Crystal & System & Method & Remark & Result \\
\hline
monoclinic P21/c Hf0.5Zr0.5O2 & +2% biaxial strain relative to the polar phase's (001) plane, lowest-energy orientation for this phase, one Hf16Zr16O64 SQS cell & r2SCAN+rVV10 & - & monoclinic angle 99.6 degrees; volume per cation site 34.84 Å³; mean in-plane stress (positive if tensile) -0.1 GPa \\
monoclinic HfO2 (P21/c) alloyed with Al and Nb at 6.25% and 6.25% of the metal sites, respectively & zero external stress, random alloy modelled by one Hf28Al2Nb2O64 SQS & r2SCAN+rVV10 & - & monoclinic angle 98.9 degrees; volume per cation site 33.81 Å³ \\
monoclinic (P21/c) HfO2 in which Zr takes 50% of the metal sites by successively filling neighbouring metal planes normal to the a axis of the polar structure & σ = 0, Hf16Zr16O64 supercell & r2SCAN+rVV10 & - & monoclinic angle 99.2 degrees; volume per cation site 34.63 Å³ \\
monoclinic (P21/c) HfO2 & clamped to the polar phase's (101) plane at +1% biaxial strain, in its own lowest orientation & r2SCAN+rVV10 & the monoclinic phase is strongly distorted & monoclinic angle 93.0 degrees; volume per cation site 35.83 Å³; mean in-plane stress (positive if tensile) 3.4 GPa \\
HfO2 with the monoclinic P21/c structure, Ca acceptors on 3.12% of the cation sublattice, O-site vacancies (1.56%) providing charge compensation & +3% biaxial strain relative to the polar phase's (001) plane, lowest-energy orientation for this phase, one Hf31CaO63 SQS cell & r2SCAN+rVV10 & - & monoclinic angle 99.6 degrees; volume per cation site 34.96 Å³; mean in-plane stress (positive if tensile) 3.7 GPa \\
ZrO2 with the monoclinic P21/c structure, In acceptors on 6.25% of the cation sublattice, O-site vacancies (1.56%) providing charge compensation & zero external stress, random alloy modelled by one Zr30In2O63 SQS & r2SCAN+rVV10 & - & monoclinic angle 99.1 degrees; volume per cation site 35.18 Å³ \\
monoclinic (P21/c) HfO2 with Al on 6.25% of the cation sites and compensating vacancies on 1.56% of the O sites, with the dopants filling adjacent cation planes in turn, normal to the polar phase's c axis & stress-free, Hf30Al2O63 cell & r2SCAN+rVV10 & - & monoclinic angle 99.5 degrees; volume per cation site 33.99 Å³ \\
monoclinic (P21/c) HfO2 in which Zr takes 75% of the metal sites by successively filling neighbouring metal planes normal to the a axis of the polar structure & σ = 0, Zr24Hf8O64 supercell & r2SCAN+rVV10 & - & monoclinic angle 99.2 degrees; volume per cation site 34.82 Å³ \\